With B3LYP-D4/C-PCM, we obtain for the first transition state in the aqueous oxidation of the Si-Si bond of SiH2(OH)-SiF3 (a cluster model of silicon) by H2O2 (3 further explicit waters, etchant at 1 mol/L, multistep oxidation; at this point: Si-O forms and H transfer) a Si–Si(leaving group) distance of 2.342 Å and an imaginary frequency (absolute value) of 411 cm-1. Calculations on the second transition state in the aqueous oxidation of the Si-Si bond of SiH2-Si on an edge of a ten-atom cage cut from silicon and capped with H, as on a (100) face (a cluster model of silicon) by HO2⁻ (3 further explicit waters, etchant at 1 mol/L, multistep oxidation; at this point: Si-O forms, Si-Si breaks and O-O breaks) with B3LYP-D4/C-PCM yield a Si–Si(leaving group) distance of 2.530 Å and an imaginary frequency (absolute value) of 375 cm-1. Calculations on the second transition state in the aqueous cleavage of the Si-Si bond of SiH(SiH3)2-SiH3 (a cluster model of silicon) by two HF (3 further explicit waters, etchant at 1 mol/L, its parts already together, associative path; at this point: Si-Si breaks and H transfer) with B3LYP-D4/C-PCM yield a Si–Si(leaving group) distance of 3.294 Å and an imaginary frequency (absolute value) of 331 cm-1. Calculations on the second intermediate in the aqueous cleavage of the Si-Si bond of Si(OH)3-SiH3 (a cluster model of silicon) by OH⁻ (no further explicit waters, etchant at 1 mol/L, associative path; at this point: with the bond broken and a new group on the center) with B3LYP-D4/C-PCM yield a Si–Si(leaving group) distance of 4.123 Å. With B3LYP-D4/C-PCM, we obtain for the second intermediate in the aqueous oxidation of the Si-Si bond of Si(SiH3)F2-SiH3 (a cluster model of silicon) by HO2⁻ (3 further explicit waters, etchant at 1 mol/L, multistep oxidation; at this point: with the bond whole) a Si–Si(leaving group) distance of 2.374 Å. With B3LYP-D4/C-PCM, we obtain for the first transition state in the aqueous cleavage of the Si-Si bond of Si(SiH3)F2-SiH3 (a cluster model of silicon) by water (3 further explicit waters, in pure water, associative path; at this point: Si-O forms and 2 H transfers) a Si–Si(leaving group) distance of 2.357 Å, an imaginary frequency (absolute value) of 524 cm-1, a Si-O distance (forming bond) of 1.834 Å and a ∠(forming bond, bond to LG) of 92 deg. Calculations on the third transition state in the aqueous cleavage of the Si-Si bond of Si(SiH3)(OH)2-SiH3 (a cluster model of silicon) by NH3 (3 further explicit waters, etchant at 1 mol/L, associative path; at this point: H transfer) with B3LYP-D4/C-PCM yield a Si–Si(leaving group) distance of 4.200 Å and an imaginary frequency (absolute value) of 770 cm-1. Calculations on the first transition state in the aqueous cleavage of the Si-Si bond of Si(SiH3)2(OH)-SiH3 (a cluster model of silicon) by HF (3 further explicit waters, etchant at 1 mol/L, associative path; at this point: Si-F forms and 2 H transfers) with B3LYP-D4/C-PCM yield a Si–Si(leaving group) distance of 2.398 Å, an imaginary frequency (absolute value) of 123 cm-1, a Si-F distance (forming bond) of 2.133 Å and a ∠(forming bond, bond to LG) of 174 deg. With B3LYP-D4/C-PCM, we obtain for the first intermediate in the aqueous cleavage of the Si-Si bond of SiH(OSiH3)(SiH3)-SiH3 (a cluster model of silicon's native oxide) by water (3 further explicit waters, in pure water, associative path; at this point: adduct) a Si–Si(leaving group) distance of 2.348 Å. Calculations on the gas-phase oxidative addition Rh(EtCp) + Si2H6 → Rh(EtCp)(SiH3)2 with ωB97X-D3(BJ) (remark: a species has a lower, rearranged form) yield an interatomic distance across the former Si–Si bond in the product of 2.93 Å, a Mayer BO of the ruptured Si-Si bond at the product geometry of 0.20, a Rh-Si distance (shorter new bond in the product) of 2.30 Å, a Rh-Si Mayer bond order (shorter new bond in the product) of 0.87, a Rh-Si distance (longer new bond in the product) of 2.32 Å and a Rh-Si Mayer bond order (longer new bond in the product) of 0.85. With B3LYP-D4/C-PCM, we obtain for the second transition state in the aqueous cleavage of the Si-Si bond of Si(SiH3)(OH)2-SiH3 (a cluster model of silicon) by F⁻ with NH4⁺ (3 further explicit waters, etchant at 1 mol/L, its parts already together, associative path; at this point: Si-Si breaks) a Si–Si(leaving group) distance of 3.278 Å and an imaginary frequency (absolute value) of 63 cm-1. With B3LYP-D4/C-PCM, we obtain for the transition state in the aqueous cleavage of the Si-Si bond of SiH(SiH3)(OH)-SiH3 (a cluster model of silicon) by H3PO4 (3 further explicit waters, etchant at 1 mol/L, direct path with no adduct; at this point: Si-O forms, Si-Si breaks and 2 H transfers) a Si–Si(leaving group) distance of 3.457 Å, an imaginary frequency (absolute value) of 60 cm-1, a Si-O distance (forming bond) of 1.695 Å and a ∠(forming bond, bond to LG) of 170 deg. Calculations on the intermediate in the aqueous oxidation of the Si-Si bond of SiH3-SiH3 (a cluster model of silicon) by H2O2 with F⁻ (3 further explicit waters, etchant at 1 mol/L, its parts already together, multistep oxidation; at this point: adduct) with B3LYP-D4/C-PCM yield a Si–Si(leaving group) distance of 2.359 Å, a d(Si–O) of the new bond of 2.009 Å and an angle subtended at the central atom by the added group and the leaving group of 86 deg. Calculations on the intermediate in the aqueous cleavage of the Si-Si bond of SiH(SiH3)2-SiH3 (a cluster model of silicon) by HO2⁻ (keeping its O-O bond) (3 further explicit waters, etchant at 1 mol/L, associative path; at this point: adduct) with B3LYP-D4/C-PCM yield a Si–Si(leaving group) distance of 2.341 Å, a d(Si–O) of the new bond of 1.994 Å and an angle subtended at the central atom by the added group and the leaving group of 93 deg. With ωB97X-D3(BJ), we obtain for the reactant complex of the gas-phase oxidative addition Ru(CH3)Cp(CO) + Si2H6 → Ru(SiH3)2(CH3)Cp(CO) (singlet) a length of the Si-Si bond cleaved in the reaction of 2.33 Å, a Si–Si Mayer bond order (breaking bond) of 0.93, a Ru–Si distance for the shorter bond formed in the reaction of 2.37 Å, a Mayer bond order (MBO) of the shorter Ru–Si bond made in the reaction of 0.77, a r(Ru–Si) for the longer of the bonds formed in the reaction of 3.77 Å and a bond order from Mayer analysis of the longer Ru–Si bond formed on going from reactants to products of 0.03. Calculations on the second transition state in the aqueous cleavage of the Si-Si bond of SiH(OSiH3)(SiH3)-SiH3 (a cluster model of silicon's native oxide) by HF2⁻ (3 further explicit waters, etchant at 1 mol/L, associative path; at this point: Si-Si breaks) with B3LYP-D4/C-PCM yield a Si–Si(leaving group) distance of 3.785 Å and an imaginary frequency (absolute value) of 53 cm-1. Calculations on the transition state in the aqueous oxidation of the Si-Si bond of SiH(GeH3)2-SiH3 (a cluster model of SiGe) by peracetic acid (3 further explicit waters, etchant at 1 mol/L, one-step oxidation; at this point: 2 Si-O bonds form, Si-Si breaks, O-O breaks and 2 H transfers) with B3LYP-D4/C-PCM yield a Si–Si(leaving group) distance of 2.432 Å, an imaginary frequency (absolute value) of 488 cm-1, a Si-O distance (forming bond) of 2.628 Å and a ∠(forming bond, bond to LG) of 42 deg. With B3LYP-D4/C-PCM, we obtain for the second transition state in the aqueous cleavage of the Si-Si bond of SiH(SiH3)2-SiH3 (a cluster model of silicon) by water (helped by F⁻) (3 further explicit waters, etchant at 1 mol/L, associative path; at this point: Si-Si breaks) a Si–Si(leaving group) distance of 3.038 Å and an imaginary frequency (absolute value) of 75 cm-1. With B3LYP-D4/C-PCM, we obtain for the first transition state in the aqueous cleavage of the Si-Si bond of SiH(OH)-SiH2 in the ring SiH(OH)(SiH2)4 (a cluster model of amorphous silicon) by OH⁻ (3 further explicit waters, etchant at 1 mol/L, direct path with no adduct; at this point: Si-O forms, Si-Si breaks and H transfer) a Si–Si(leaving group) distance of 2.425 Å, an imaginary frequency (absolute value) of 112 cm-1, a Si-O distance (forming bond) of 2.244 Å and a ∠(forming bond, bond to LG) of 176 deg. With B3LYP-D4/C-PCM, we obtain for the third transition state in the aqueous cleavage of the Si-Si bond of SiH2(OH)-SiH2OH (a cluster model of silicon) by water (3 further explicit waters, in pure water, associative path; at this point: 3 H transfers) a Si–Si(leaving group) distance of 4.102 Å and an imaginary frequency (absolute value) of 645 cm-1. With B3LYP-D4/C-PCM, we obtain for the third transition state in the aqueous cleavage of the Si-Si bond of Si(OH)3-SiH3 (a cluster model of silicon) by OH⁻ (no further explicit waters, etchant at 1 mol/L, associative path; at this point: H transfer) a Si–Si(leaving group) distance of 4.084 Å and an imaginary frequency (absolute value) of 1138 cm-1. Calculations on the first transition state in the aqueous oxidation of the Si-Si bond of Si(OH)-Si across the dimer of a nine-atom cage cut from Si(100) and capped with H (a cluster model of silicon) by HO2⁻ (3 further explicit waters, etchant at 1 mol/L, multistep oxidation; at this point: Si-O forms) with B3LYP-D4/C-PCM yield a Si–Si(leaving group) distance of 2.379 Å, an imaginary frequency (absolute value) of 103 cm-1, a Si-O distance (forming bond) of 2.350 Å and a ∠(forming bond, bond to LG) of 79 deg. Calculations on the second intermediate in the aqueous cleavage of the Si-Si bond of Si(OH)3-SiH3 (a cluster model of silicon) by F⁻ (3 further explicit waters, etchant at 1 mol/L, associative path; at this point: with the bond broken and a new group on the center) with B3LYP-D4/C-PCM yield a Si–Si(leaving group) distance of 4.203 Å, a d(Si–F) of the new bond of 1.626 Å and an angle subtended at the central atom by the added group and the leaving group of 82 deg. Calculations on the first transition state in the aqueous cleavage of the Si-Si bond of Si(SiH3)F2-SiH3 (a cluster model of silicon) by HF2⁻ with NH4⁺ (3 further explicit waters, etchant at 1 mol/L, its parts already together, associative path; at this point: Si-F forms) with B3LYP-D4/C-PCM yield a Si–Si(leaving group) distance of 2.341 Å, an imaginary frequency (absolute value) of 44 cm-1, a Si-F distance (forming bond) of 2.217 Å and a ∠(forming bond, bond to LG) of 77 deg. With B3LYP-D4/C-PCM, we obtain for the third transition state in the aqueous cleavage of the Si-Si bond of SiH2(OH)-SiF3 (a cluster model of silicon) by HF2⁻ (3 further explicit waters, etchant at 1 mol/L, associative path; at this point: Si-F forms and H transfer) a Si–Si(leaving group) distance of 5.057 Å, an imaginary frequency (absolute value) of 206 cm-1, a Si-F distance (forming bond) of 2.237 Å and a ∠(forming bond, bond to LG) of 87 deg. With B3LYP-D4/C-PCM, we obtain for the second transition state in the aqueous oxidation of the Si-Si bond of SiH2F-SiH3 (a cluster model of silicon) by HO2⁻ (3 further explicit waters, etchant at 1 mol/L, multistep oxidation; at this point: Si-O forms and Si-O breaks) a Si–Si(leaving group) distance of 2.346 Å, an imaginary frequency (absolute value) of 67 cm-1, a Si-O distance (forming bond) of 2.958 Å and a ∠(forming bond, bond to LG) of 44 deg. Calculations on the pre-reaction complex of the gas-phase oxidative addition Co(CO)2(NO) + Si2H6 → Co(SiH3)2(CO)2(NO) (singlet) with ωB97X-D3(BJ) (remark: spin-contaminated) yield a length of the Si-Si bond cleaved in the reaction of 2.32 Å, a Si–Si Mayer bond order (breaking bond) of 0.93, a Co–Si distance for the shorter bond formed in the reaction of 2.53 Å, a Mayer bond order (MBO) of the shorter Co–Si bond made in the reaction of 0.39, a r(Co–Si) for the longer of the bonds formed in the reaction of 3.42 Å and a bond order from Mayer analysis of the longer Co–Si bond formed on going from reactants to products of 0.05. Calculations on the first intermediate in the aqueous cleavage of the Si-Si bond of Si(OSiH3)(SiH3)(OH)-SiH3 (a cluster model of silicon with oxygen) by water (3 further explicit waters, in pure water, associative path; at this point: adduct) with B3LYP-D4/C-PCM yield a Si–Si(leaving group) distance of 2.358 Å. With B3LYP-D4/C-PCM, we obtain for the first intermediate in the aqueous cleavage of the Si-Si bond of Si(SiH3)(OH)2-SiH3 (a cluster model of silicon) by NH3 (3 further explicit waters, etchant at 1 mol/L, associative path; at this point: adduct) a Si–Si(leaving group) distance of 2.354 Å, a d(Si–N) of the new bond of 2.246 Å and an angle subtended at the central atom by the added group and the leaving group of 84 deg. With B3LYP-D4/C-PCM, we obtain for the transition state in the aqueous cleavage of the Si-Si bond of SiH2(SiH3)-SiH3 (a cluster model of silicon) by HF with H3O⁺ (3 further explicit waters, etchant at 1 mol/L, its parts already together, direct path with no adduct; at this point: Si-F forms, Si-Si breaks and 3 H transfers) a Si–Si(leaving group) distance of 3.020 Å, an imaginary frequency (absolute value) of 132 cm-1, a Si-F distance (forming bond) of 1.702 Å and a ∠(forming bond, bond to LG) of 166 deg. Calculations on the fourth transition state in the aqueous cleavage of the Si-Si bond of SiH(OSiH3)2-SiH3 (a cluster model of silicon's native oxide) by F⁻ (3 further explicit waters, etchant at 1 mol/L, associative path; at this point: H transfer) with B3LYP-D4/C-PCM yield a Si–Si(leaving group) distance of 4.202 Å and an imaginary frequency (absolute value) of 484 cm-1. With B3LYP-D4/C-PCM, we obtain for the intermediate in the aqueous cleavage of the Si-Si bond of SiH(OH)-SiH2 in the ring SiH(OH)(SiH2)3 (a cluster model of amorphous silicon) by water (3 further explicit waters, in pure water, direct path with no adduct; at this point: with the bond broken and a new group on the center) a Si–Si(leaving group) distance of 4.178 Å.